[PBEsol with a finer k-mesh on r²SCAN+rVV10 geometries] a shorted capacitor of polar (Pca21) HfO2 (111) between Ru(0001) electrodes, 6 cation planes thick, hcp Ru strained to fit the film, abrupt single-domain model, polarization counted from cubic fluorite, with 1/2 O removed and 1/2 F added for each outermost cation at its top interface, polarized away from the top interface (remark: not checked against measurements; includes any change in the interface's reconstruction): energy change from the stoichiometric interface (relative to O2 and F2 at 0 K, uncorrected) = 0.07 eV per O replaced
[RPBE on r²SCAN+rVV10 geometries] short-circuited TiN(111)/Pca2_1-ZrO2(001)/TiN(111) heterostructure with each electrode terminated by its Ti plane, 8 cation planes thick, rock-salt TiN strained to fit the film, abrupt single-domain model, polarization counted from cubic fluorite, with 1/2 O removed and 1/2 F added for each outermost cation at its top interface, polarized away from the top interface (remark: not checked against measurements; includes any change in the interface's reconstruction): energy change from the stoichiometric interface (relative to O2 and F2 at 0 K, uncorrected) = 0.84 eV per O replaced